HSE06 ΔSCF on r²SCAN geometries gives a hydroxyl's O at interstitial H (charge +1) in amorphous oxide of In and Ga in the atomic ratio 1:1 (remark: a learned potential made the glass; some sites include a lasting rearrangement of the glass) a dispersion (1 s.d.) of oxygen 1s core-level shifts among 32 sites of 0.37 eV.
r²SCAN ΔSCF on r²SCAN+rVV10 geometries gives a Cl atom (in AlCl2; bonded to Al, and to W of the surface) of the adsorbed product of the step AlCl3 → AlCl2* + Cl* on bare W(110) (coverage 0.88 per nm²) (remark: not checked against measurements; the product may have lower forms) a ΔBE(Cl 2p3/2) vs. Cl bonded to Al in AlCl3(g) (adsorbate-free surface work function Φ added) of -2.98 eV, a Cl 2p3/2 BE shift, initial-state part (adsorbate-free surface WF added, reference: Cl bonded to Al in gas-phase AlCl3) of 0.09 eV and a Cl 2p3/2 BE shift due to final-state effects, referenced to Cl bound to Al in AlCl3 vapor (WF of the adsorbate-free surface added to the BE) of -3.07 eV.
r2SCAN meta-GGA predicts that the Ru_Al substitutional defect at the coincidence interface between RhAl(110) and O-terminated SiO2(0001) (α-quartz) (solute occupying an Al site 0.8 Å from the interface plane, one per 1.25 nm², surface cells matched 10:6, rotated by 0°, SiO2 strained 0.9% and -1.1%) (remark: not checked against measurements; an idealized interface, with no sites tried inside the SiO2; the partner has distorted) has a segregation energy relative to a substitutional site in bulk RhAl (negative = favorable segregation) of -0.21 eV.
G0W0@ωB97X-D3(BJ)//ωB97X-D3(BJ) predicts that gaseous CrCp(CO)2(NO) (name: dicarbonyl(cyclopentadienyl)(nitrosyl)chromium) (remark: not checked against measurements) has an EB of occupied level 19 (numbered from the HOMO, degenerate levels grouped) of 35.5 eV.
a collision-limit estimate on PBE0-D3(BJ) predicts that the gas-phase reaction [Zn(OMe)2]2 → 2 Zn(OMe)2 (remark: not checked against measurements) has a log10 of the upper limit to the high-pressure-limit rate constant (s⁻¹) at 200 °C of 0.8, a log10 of the upper limit to the high-pressure-limit rate constant (s⁻¹) at 300 °C of 4.0 and a log10 of the upper limit to the high-pressure-limit rate constant (s⁻¹) at 400 °C of 6.2.
HSE06 on r²SCAN geometries predicts that a Zn atom (bonded to 4 O; to 5 O without the defect; 3.91 Å from the defect) at an O vacancy (charge +2; the missing O was bonded to 4 Zn; nearest metals Zn at 2.0 Å, Zn at 2.1 Å, Zn at 2.3 Å, Zn at 2.5 Å and Zn at 3.3 Å) in amorphous In-Zn oxide (In:Zn = 1:5) (remark: such values missed their lab check; a learned potential made the glass; includes a lasting rearrangement of the glass) has a QCC C_Q for Zn-67 of 21.8 MHz.
DD-PBE0 on HSE06 geometries gives the yttrium-calcium pair (Y_Al–Ca_Al) in alpha-aluminum oxide (space group R-3c) (charge 0, spin 1/2, about C1 symmetry, nucleus: Al with 6 O at 1.81 to 1.98 Å, 1.96 Å from the atom with the most spin) a Voronoi atomic spin population ρ of -0.009 electrons.
r2SCAN meta-GGA gives Mg substituting for Al at the Σ5 (310)[001] symmetric tilt grain boundary in CsCl-type IrAl (substituting on the most compressed Al site, one solute atom per 0.85 nm²) (remark: not checked against measurements) a segregation energy relative to a substitutional site in bulk IrAl (negative = favorable segregation) of 0.71 eV.